Simulation summary

Al2 Mg1 Se3 Te1 in P1, T/K = 600; r²SCAN+rVV10; cutoff frequency for 50% of the phonon heat transport: 40 cm⁻¹; cutoff frequency for 90% of the phonon heat transport: 97 cm⁻¹
Al2 Se4 Sr1 in Cccm, T/K = 300; r²SCAN+rVV10; cutoff frequency for 50% of the phonon heat transport: 47 cm⁻¹; cutoff frequency for 90% of the phonon heat transport: 155 cm⁻¹
Ba1 Sr2 Te3 in P-3m1, T/K = 600; r²SCAN+rVV10; cutoff frequency for 50% of the phonon heat transport: 53 cm⁻¹; cutoff frequency for 90% of the phonon heat transport: 88 cm⁻¹
Cu2 Mo1 O5 in C2/m, T/K = 300; r²SCAN; cutoff frequency for 50% of the phonon heat transport: 43 cm⁻¹; cutoff frequency for 90% of the phonon heat transport: 225 cm⁻¹
Au2 F8 Sn1 in P-1, T/K = 300; r²SCAN+rVV10; cutoff frequency for 50% of the phonon heat transport: 39 cm⁻¹; cutoff frequency for 90% of the phonon heat transport: 208 cm⁻¹
Gd4GeO8 in Pnma, at 300 K; r²SCAN; cutoff frequency for 50% of the phonon heat transport: 61 cm⁻¹; cutoff frequency for 90% of the phonon heat transport: 168 cm⁻¹
Ga1 O4 V1 in C2/m, T/K = 300; r²SCAN; cutoff frequency for 50% of the phonon heat transport: 71 cm⁻¹; cutoff frequency for 90% of the phonon heat transport: 372 cm⁻¹
Cs1 Ho1 S4 Si1 in P2_12_12_1, T/K = 600; r²SCAN+rVV10; cutoff frequency for 50% of the phonon heat transport: 39 cm⁻¹; cutoff frequency for 90% of the phonon heat transport: 146 cm⁻¹
Cr1 Ge1 Mn2 S6 in R3, T/K = 300; r²SCAN; cutoff frequency for 50% of the phonon heat transport: 57 cm⁻¹; cutoff frequency for 90% of the phonon heat transport: 146 cm⁻¹
ordered CaSe0.25S0.75 in P2/c, T/K = 600; r²SCAN; cutoff frequency for 50% of the phonon heat transport: 67 cm⁻¹; cutoff frequency for 90% of the phonon heat transport: 163 cm⁻¹
As2 Ca4 Se1 in Fd-3m, T/K = 600; r²SCAN+rVV10; cutoff frequency for 50% of the phonon heat transport: 39 cm⁻¹; cutoff frequency for 90% of the phonon heat transport: 112 cm⁻¹
O2 Rb1 Sm1 in R-3m, T/K = 300; r²SCAN; cutoff frequency for 50% of the phonon heat transport: 82 cm⁻¹; cutoff frequency for 90% of the phonon heat transport: 164 cm⁻¹